Simulation summary

HSE06 predicts that Mo3Ti3Ge2Si (space group P-62m) has a mean density of states in a window of roughly ±0.2 eV centred on EF of 0.532 states/eV per atom, a Voigt–Reuss–Hill shear modulus of 82.21 GPa, an isotropic Young's modulus in the Voigt–Reuss–Hill (VRH) scheme of 216.0 GPa, a C11 of 313.0 GPa, a C12 of 167.5 GPa and a C13 of 124.7 GPa.
rVV10 gives Pt3SeS3Te2 (space group P3m1) (+2.4% biaxial strain in the (0001) plane, other dimensions held) (remark: without LO-TO splitting) a highest Γ-point phonon frequency of 268 cm⁻¹.
r2SCAN gives PbMg2Se4 (space group I-42m) a calculated band gap Eg of 1.08 eV.
LDA predicts that Lu2SrS2H4 (space group I4/mmm) (+1% uniaxial strain along [100]) has a V/N of 13.8 Å³ per atom.
PBEsol on HSE06 bands with spin–orbit coupling predicts that SnTiS4 (space group P-3m1) (+1.5% biaxial strain in the (0001) plane) has a directionally averaged electron mobility at room temperature of 13.21 cm2/V·s, a directionally averaged electron mobility in the plane of the applied strain at room temperature of 17.92 cm2/V·s, an electron mobility perpendicular to the strained plane at room temperature of 3.810 cm2/V·s, a 300 K hole mobility μp, avg. over crystal directions of 19.03 cm2/V·s, a hole mobility at room temperature averaged over directions in the strained plane of 10.56 cm2/V·s and a component of the hole mobility tensor normal to the strained plane at room temperature of 35.97 cm2/V·s.
PBEsol gives CoMn (space group Pm-3m) (+3.6% biaxial strain in the (110) plane) a mean density of states in a window of roughly ±0.2 eV centred on EF of 0.916 states/eV per atom, an average Fermi velocity of 3.039 10⁵ m/s, a spin polarization near the Fermi level of 82.75 %, a highest spin moment of any atom of 2.788 μ_B, a total energy per atom referenced to zero strain of 34.74 meV per atom and an average of the two in-plane principal stresses (tension taken as positive) of 12.85 GPa.
r2SCAN gives Mo2WNb (space group P4/mmm) an intrinsic resistivity at 300 K of 4.2 μΩ-cm.
PET-OMAD-S (machine-learned potential) gives TiTa2W3 (space group Cmm2) a V/N of 16.4 Å³ per atom.
r2SCAN gives Sn3GeSi6 (space group R3m) a lowest zone-center optical phonon frequency (negative if imaginary) of 43.39 cm⁻¹.
HSE06 gives TiLa2MgO6 (space group R-3) a calculated band gap Eg of 5.04 eV.
r2SCAN0 predicts that SnSi9 (space group Imm2) (remark: doubtful) has a calculated band gap Eg of 1.48 eV.
SevenNet-l3i5 (machine-learned potential) predicts that Pb4SSe2Te (space group R3m) has a Voigt–Reuss–Hill shear modulus of 21.50 GPa, an isotropic Young's modulus in the Voigt–Reuss–Hill (VRH) scheme of 55.54 GPa, a C11 of 71.17 GPa, a C12 of 26.74 GPa, a C13 of 35.34 GPa and a C33 of 62.42 GPa.
HSE06 gives MgZnHg4Se4Te2 (space group Cm) a calculated band gap Eg of 0.71 eV.
PBEsol predicts that SnCuTa (space group P6_3/mmc) has a bulk modulus K of 162 GPa.
PBEsol predicts that Mg2CdZnSe3S (space group Cm) has a calculated band gap Eg of 1.67 eV.
LDA gives GeSiC (space group P3m1) (-3% uniaxial strain along [0001], other dimensions held) a mean density of states in a window of roughly ±0.2 eV centred on EF of 0.181 states/eV per atom.
PET-OMat-S (machine-learned potential) predicts that AlCu2Sr (space group P6_3/mmc) has a lowest zone-center optical phonon frequency (negative if imaginary) of 42.18 cm⁻¹.
r2SCAN gives Rb2GeF2Cl4 (space group C2/m) a lowest zone-center optical phonon frequency (negative if imaginary) of -31.84 cm⁻¹.
r2SCAN+D3(BJ) gives KLaIn2I6 (space group R3) (remark: doubtful: it includes the strain energy of another functional's geometry) a formation enthalpy of -1.43 eV per atom.
PBEsol gives GaSrBa (space group F-43m) a formation enthalpy of -0.18 eV per atom.
r2SCANh gives CdCu2GeSe3Te (space group Cm) (+1% uniaxial strain along [010]) (remark: doubtful: the step to a band edge, which was taken from another method's bands, may not hold here) a calculated band gap Eg of 0.66 eV.
SevenNet-0 (machine-learned potential) predicts that molybdenum mononitride (space group P6_3/mmc) (+2.4% biaxial strain in the (11-20) plane) has a lowest zone-center optical phonon frequency (negative if imaginary) of 71.21 cm⁻¹.
PBEsol+D3 predicts that iodine trichloride (space group P-1) has a lowest zone-center optical phonon frequency (negative if imaginary) of 59.56 cm⁻¹.
PBEsol gives Al2AgLiSe4 (space group I-4) a C33 of 61.01 GPa, a C44 of 24.82 GPa, a Poisson's ratio (Hill) of 0.337, a longitudinal wave velocity of the polycrystalline aggregate of 4.112 km/s, an aggregate shear-wave velocity VS of 2.040 km/s and a ΘD (elastic) of 238.2 K.